Calculations on In$_{4}$Al$_{3}$Sb$_{3}$As$_{4}$ (space group R3m) with PET-OMat-S (machine-learned potential) yield a bulk modulus of 47 GPa.
With PET-OMat-S (machine-learned potential), we obtain for Ga2Al2BAs5 (space group R3m) a bulk modulus of 70 GPa.
With SevenNet-l3i5+D3(BJ) (machine-learned potential), we obtain for La$_{3}$HF$_{2}$Cl$_{6}$ (space group Cm) a bulk modulus of 31 GPa.
Calculations on Ti$_{5}$VAu$_{2}$ (space group P$\bar{4}$m2) with PBEsol yield a bulk modulus of 162 GPa.
With MACE-MPA-0 (machine-learned potential), we obtain for Sc$_{2}$VC$_{2}$ (space group C2/c) a bulk modulus of 136 GPa.
With PBEsol, we obtain for ScPdSn (space group F-43m) a bulk modulus of 105 GPa.
With PBEsol, we obtain for HfFeIrAl (space group F-43m) a bulk modulus of 217 GPa.
With SevenNet-l3i5 (machine-learned potential), we obtain for TiPtO$_{4}$ (space group I4$_{1}$md) a bulk modulus of 224 GPa.
Calculations on CaCdHgF$_{6}$ (space group Imm2) with SevenNet-l3i5 (machine-learned potential) yield a bulk modulus of 92 GPa.
With MACE-MPA-0+D3(BJ) (machine-learned potential), we obtain for LiMgGaO$_{3}$ (space group Imm2) a bulk modulus of 156 GPa.
Calculations on VCo$_{3}$Se$_{4}$ (space group P$\bar{4}$3m) with PET-OMat-S (machine-learned potential) yield a bulk modulus of 33 GPa.
Calculations on anatase (TiO$_{2}$) with r2SCAN yield a bulk modulus of 197 GPa. Experiment gives TiO2 (I41/amd) a bulk modulus of 183 GPa (anatase).
With PBEsol, we obtain for LiPbSb (space group P4/nmm) a bulk modulus of 42 GPa.
With MACE-MPA-0+D3(BJ) (machine-learned potential), we obtain for Ca4O4Br3Cl (space group Cm) a bulk modulus of 25 GPa.
With SevenNet-l3i5 (machine-learned potential), we obtain for K$_{2}$ScInI$_{4}$Br$_{2}$ (space group P$\bar{1}$) a bulk modulus of 10 GPa.
Calculations on ordered Ga$_{0.2}$Al$_{0.8}$N (space group I4/m) with PBEsol yield a bulk modulus of 257 GPa.
Calculations on RhIn$_{2}$ (space group I4/mcm) with PET-MAD-S 1.6 (machine-learned potential) (remark: doubtful) yield a bulk modulus of 104 GPa.
With Stillinger-Weber (force field), we obtain for Cd$_{6}$S$_{3}$Se$_{2}$Te (space group R3m) a bulk modulus of 55 GPa.
With PET-OMAD-S (machine-learned potential), we obtain for Mg$_{4}$RhPd (space group P4/mmm) a bulk modulus of 66 GPa.
With LDA, we obtain for Ga$_{2}$SiSe (space group I$\bar{4}$2d) a bulk modulus of 68 GPa.
With PET-MAD-S 1.6 (machine-learned potential), we obtain for In3Ga2As5 (space group Imm2) a bulk modulus of 57 GPa.
With SevenNet-0 (machine-learned potential), we obtain for Hf$_{4}$CuGaC$_{2}$ (space group P$\bar{6}$m2) a bulk modulus of 128 GPa.
Calculations on Cs$_{3}$SO$_{4}$F (space group P$\bar{4}$3m) with vdW-DF2 yield a bulk modulus of 33 GPa.
Calculations on YScCuAg (space group P4mm) with PBEsol yield a bulk modulus of 85 GPa.